Computed values

Calculations on Cr1 Se1 Te1 in C2/m with r2SCAN + SOC yield an orbital moment of Te with magnetisation in the [0.05 0 1] direction of 0.005 μB, an orbital moment of Se with magnetisation in the [0.05 0 1] direction of 0.009 μB, a μ$_{orb}$ of Te (spins ∥ b) of 0.020 μB and a μ$_{orb}$ of Se (spins ∥ b) of 0.002 μB.